When an In atom (bonded to 5 O and 1 H; to 6 O without the defect; 1.95 Å from the defect) at an O vacancy holding two H (charge +2; as one H on metal and a hydroxyl; the missing O was bonded to 2 In and 1 Zn; nearest metals In at 2.1 Å, In at 2.1 Å, Zn at 2.6 Å, Zn at 3.6 Å and Zn at 3.6 Å) in a-InGaZnO4 (low density, 5.53 g/cc) is calculated with DFT (r2SCAN) (remark: not checked against measurements; a learned potential made the glass; without the cell's charged background, about 0.2 eV higher per unit of positive charge; with the core hole its sign may differ), the initial-state In 1s core-level binding energy shift relative to the In average in the defect-free film is 0.52 eV and the initial-state chemical shift of the In 1s XPS binding energy from the same atom's defect-free value is 0.72 eV.
We ran HSE06 on r²SCAN geometries on a Ga atom (bonded to 4 O; 3.02 Å from the defect) at interstitial H (charge -1; as H on metal; nearest metals Ga at 1.6 Å, In at 1.9 Å, Ga at 2.7 Å, In at 2.9 Å and Ga at 3.0 Å) in amorphous indium gallium oxide with an atomic In:Ga ratio of 1:1 (remark: such values missed their lab check; a learned potential made the glass; usually not the lowest form at this charge) and found that its ⁷¹Ga quadrupole coupling constant (C_Q) is -21.7 MHz.